LaRuSn [P4/nmm] by PBEsol+SOC (remark: doubtful: it includes the strain energy of another functional's geometry) => energy of formation -0.52 eV/atom